{"compound": "the third transition state in the aqueous cleavage of the Si-Si bond of Si(SiH3)2(OH)-SiH3 (a cluster model of silicon) by water (helped by NH3)", "system": "3 further explicit waters, etchant at 1 mol/L, associative path; at this point: H transfer", "method": "B3LYP-D4/C-PCM", "Si(central)–Si(leaving) bond length [angstrom]": 4.002, "imaginary frequency magnitude [cm^-1]": 1003}
{"compound": "second transition state in the aqueous cleavage of the Si-Si bond of Si(OH)F-Si on an edge of a ten-atom cage cut from silicon and capped with H, as on a (100) face (a cluster model of silicon) by OH⁻", "system": "3 further explicit waters, etchant at 1 mol/L, associative path; at this point: Si-Si breaks", "method": "B3LYP-D4/C-PCM", "Si(central)–Si(leaving) bond length [angstrom]": 3.004, "imaginary frequency magnitude [cm^-1]": 63}
{"compound": "the fourth transition state in the aqueous cleavage of the Si-Si bond of SiH3-SiH3 (a cluster model of silicon) by HF2⁻", "system": "3 further explicit waters, etchant at 1 mol/L, associative path; at this point: 2 H transfers", "method": "B3LYP-D4/C-PCM", "Si(central)–Si(leaving) bond length [angstrom]": 4.745, "imaginary frequency magnitude [cm^-1]": 760}
{"compound": "intermediate in the aqueous oxidation of the Si-Si bond of Si(OH)3-SiH3 (a cluster model of silicon) by H2O2", "system": "1 further explicit water, etchant at 1 mol/L, multistep oxidation; at this point: adduct", "method": "B3LYP-D4/C-PCM", "Si(central)–Si(leaving) bond length [angstrom]": 2.351}
{"compound": "aqueous species SiH2(OH)–SiH2CH3", "system": "starting species, no attack yet on the dash-marked bond", "method": "B3LYP-D4/C-PCM", "Si(central)–Si(leaving) bond length [angstrom]": 2.350}
{"compound": "first transition state in the aqueous cleavage of the Si-Si bond of SiH2(OH)-Si(OH)3 (a cluster model of silicon) by HF", "system": "3 further explicit waters, etchant at 1 mol/L, associative path; at this point: Si-F forms and 2 H transfers", "method": "B3LYP-D4/C-PCM", "Si(central)–Si(leaving) bond length [angstrom]": 2.350, "imaginary frequency magnitude [cm^-1]": 98, "Si-F distance (forming bond) [angstrom]": 2.569, "entering group–reaction centre–leaving group angle [degrees]": 85}
{"compound": "second transition state in the aqueous cleavage of the Si-Si bond of Si(OSiH3)3-SiH3 (a cluster model of silicon under its native oxide) by water", "system": "3 further explicit waters, in pure water, associative path; at this point: H transfer", "method": "B3LYP-D4/C-PCM", "Si(central)–Si(leaving) bond length [angstrom]": 2.352, "imaginary frequency magnitude [cm^-1]": 449}
{"compound": "first transition state in the aqueous cleavage of the Si-Si bond of SiF-Si under the dimer of a nine-atom cage cut from Si(100) and capped with H (a cluster model of silicon) by HF", "system": "3 further explicit waters, etchant at 1 mol/L, associative path; at this point: Si-F forms and H transfer", "method": "B3LYP-D4/C-PCM", "Si(central)–Si(leaving) bond length [angstrom]": 2.351, "imaginary frequency magnitude [cm^-1]": 131, "Si-F distance (forming bond) [angstrom]": 2.125, "entering group–reaction centre–leaving group angle [degrees]": 83}